- AlH(CH3)I adsorbed on Al/Cu-terminated θ-CuAl2 (101) slab: detailed balance with unit sticking on RPBE//rev-vdW-DF2 (remark: the same calculation in rev-vdW-DF2 missed its lab check on binding energies) log10 of the desorption rate constant in s⁻¹ at 200 °C 8.7, log10 of the desorption rate constant in s⁻¹ at 300 °C 10.2, log10 of the desorption rate constant in s⁻¹ at 400 °C 11.2
- SiCl3N(C(CH3)(NCH3))(CH3)/NiSi(010) (Ni/Si-terminated, b < a < c): detailed balance with unit sticking on optB88-vdW//rev-vdW-DF2 (remark: the same calculation in rev-vdW-DF2 missed its lab check on binding energies; a lower, chelated state may have been missed) log10 of the desorption rate constant in s⁻¹ at 200 °C 1.9, log10 of the desorption rate constant in s⁻¹ at 300 °C 5.1, log10 of the desorption rate constant in s⁻¹ at 400 °C 7.3
- HCN adsorbed on the Rh (100) facet: detailed balance with unit sticking on optB88-vdW//rev-vdW-DF2 (remark: the same calculation in rev-vdW-DF2 missed its lab check on binding energies) log10 of the desorption rate constant in s⁻¹ at 200 °C -4.7, log10 of the desorption rate constant in s⁻¹ at 300 °C -0.9, log10 of the desorption rate constant in s⁻¹ at 400 °C 1.7
- AlCp adsorbed on Al-terminated Ni2Al3(10-11): detailed balance with unit sticking on r2SCAN+rVV10//rev-vdW-DF2 (remark: the same calculation in rev-vdW-DF2 missed its lab check on binding energies) log10 of the desorption rate constant in s⁻¹ at 200 °C -4.0, log10 of the desorption rate constant in s⁻¹ at 300 °C -0.6, log10 of the desorption rate constant in s⁻¹ at 400 °C 1.7
- SiH3CH3* on tetragonal MoSi2(110) (Mo/Si termination): detailed balance with unit sticking on rev-vdW-DF2 (remark: this method missed its lab check on binding energies) log10 of the desorption rate constant in s⁻¹ at 200 °C 1.5, log10 of the desorption rate constant in s⁻¹ at 300 °C 4.0, log10 of the desorption rate constant in s⁻¹ at 400 °C 5.7
- Al(C2H5)2I adsorbed on Al-terminated Al3Ta(110): detailed balance with unit sticking on optB88-vdW//rev-vdW-DF2 (remark: the same calculation in rev-vdW-DF2 missed its lab check on binding energies; some starts fell apart, so it may be short-lived) log10 of the desorption rate constant in s⁻¹ at 200 °C -0.1
- PtF4 adsorbed on the Pt (111) facet: detailed balance with unit sticking on r2SCAN+rVV10//rev-vdW-DF2 (remark: the same calculation in rev-vdW-DF2 missed its lab check on binding energies) log10 of the desorption rate constant in s⁻¹ at 200 °C -18.2, log10 of the desorption rate constant in s⁻¹ at 300 °C -12.2, log10 of the desorption rate constant in s⁻¹ at 400 °C -7.9
- SiF3CH3 adsorbate on the Co/Si-terminated CoSi2(110) facet: detailed balance with unit sticking on rev-vdW-DF2 (remark: this method missed its lab check on binding energies) log10 of the desorption rate constant in s⁻¹ at 200 °C 12.8, log10 of the desorption rate constant in s⁻¹ at 300 °C 13.2, log10 of the desorption rate constant in s⁻¹ at 400 °C 13.4
- AlF3 adsorbate on the Al/Ru-terminated RuAl(110) facet: detailed balance with unit sticking on r2SCAN+rVV10//rev-vdW-DF2 (remark: the same calculation in rev-vdW-DF2 missed its lab check on binding energies; the slab's lower magnetic state isn't used) log10 of the desorption rate constant in s⁻¹ at 200 °C -3.7, log10 of the desorption rate constant in s⁻¹ at 300 °C -0.2, log10 of the desorption rate constant in s⁻¹ at 400 °C 2.2
- cyclo[CH2CH2CH2CHCH] adsorbed on Al-terminated D023-ZrAl3(110): detailed balance with unit sticking on r2SCAN+rVV10//rev-vdW-DF2 (remark: the same calculation in rev-vdW-DF2 missed its lab check on binding energies) log10 of the desorption rate constant in s⁻¹ at 200 °C 7.5, log10 of the desorption rate constant in s⁻¹ at 300 °C 9.3, log10 of the desorption rate constant in s⁻¹ at 400 °C 10.4
- Al(CH3CH(CH2)CH3)2Cl on the Al termination of NiAl(100): detailed balance with unit sticking on r2SCAN+rVV10//rev-vdW-DF2 (remark: the same calculation in rev-vdW-DF2 missed its lab check on binding energies) log10 of the desorption rate constant in s⁻¹ at 200 °C -7.1, log10 of the desorption rate constant in s⁻¹ at 300 °C -2.7, log10 of the desorption rate constant in s⁻¹ at 400 °C 0.4
- CH3Br adsorbed on the W (110) facet: detailed balance with unit sticking on r2SCAN+rVV10//rev-vdW-DF2 (remark: the same calculation in rev-vdW-DF2 missed its lab check on binding energies) log10 of the desorption rate constant in s⁻¹ at 200 °C 5.1, log10 of the desorption rate constant in s⁻¹ at 300 °C 6.8, log10 of the desorption rate constant in s⁻¹ at 400 °C 8.0
- Al(Me-amd)I2 adsorbed on Al/Cu-terminated η2-CuAl(001) (axes b < c < a), Me-amd: N,N'-dimethylacetamidinate: detailed balance with unit sticking on rev-vdW-DF2 (remark: this method missed its lab check on binding energies) log10 of the desorption rate constant in s⁻¹ at 200 °C -7.1, log10 of the desorption rate constant in s⁻¹ at 300 °C -2.1, log10 of the desorption rate constant in s⁻¹ at 400 °C 1.4
- BHI2 adsorbed on the Mo (111) facet: detailed balance with unit sticking on r2SCAN+rVV10//rev-vdW-DF2 (remark: the same calculation in rev-vdW-DF2 missed its lab check on binding energies; some starts fell apart, so it may be short-lived) log10 of the desorption rate constant in s⁻¹ at 200 °C 1.0, log10 of the desorption rate constant in s⁻¹ at 300 °C 3.6, log10 of the desorption rate constant in s⁻¹ at 400 °C 5.4
- adsorbed SiF2I2 on ZrSi2(021) (axes c < a < b) with Si termination: detailed balance with unit sticking on r2SCAN+rVV10//rev-vdW-DF2 (remark: the same calculation in rev-vdW-DF2 missed its lab check on binding energies; some starts fell apart, so it may be short-lived) log10 of the desorption rate constant in s⁻¹ at 200 °C 11.5, log10 of the desorption rate constant in s⁻¹ at 300 °C 12.4, log10 of the desorption rate constant in s⁻¹ at 400 °C 12.9
- Al(N(CH3)2)2(Me-amd) on Al/Rh-terminated RhAl(110), Me-amd: N,N'-dimethylacetamidinate: detailed balance with unit sticking on optB88-vdW//rev-vdW-DF2 (remark: the same calculation in rev-vdW-DF2 missed its lab check on binding energies) log10 of the desorption rate constant in s⁻¹ at 300 °C -0.2
- CH3C(CH2)OH adsorbed on the Ir (100) facet: detailed balance with unit sticking on optB88-vdW//rev-vdW-DF2 (remark: the same calculation in rev-vdW-DF2 missed its lab check on binding energies) log10 of the desorption rate constant in s⁻¹ at 200 °C -0.3, log10 of the desorption rate constant in s⁻¹ at 300 °C 2.9, log10 of the desorption rate constant in s⁻¹ at 400 °C 5.1
- Al(C2H5)2Cl adsorbate on the Al/Sc-terminated Al3Sc(111) facet: detailed balance with unit sticking on rev-vdW-DF2 (remark: this method missed its lab check on binding energies) log10 of the desorption rate constant in s⁻¹ at 200 °C -0.2, log10 of the desorption rate constant in s⁻¹ at 300 °C 2.9
- Co(acac)2 adsorbed on Al/Co-terminated CoAl(110), acac: acetylacetonate: detailed balance with unit sticking on rev-vdW-DF2 (remark: this method missed its lab check on binding energies; the program warned about an electronic state) log10 of the desorption rate constant in s⁻¹ at 200 °C -11.8, log10 of the desorption rate constant in s⁻¹ at 300 °C -5.7, log10 of the desorption rate constant in s⁻¹ at 400 °C -1.5
- SiBr2I2 adsorbed on the Si-terminated Mo5Si3(110) surface: detailed balance with unit sticking on rev-vdW-DF2 (remark: this method missed its lab check on binding energies) log10 of the desorption rate constant in s⁻¹ at 200 °C -7.9, log10 of the desorption rate constant in s⁻¹ at 300 °C -3.5, log10 of the desorption rate constant in s⁻¹ at 400 °C -0.4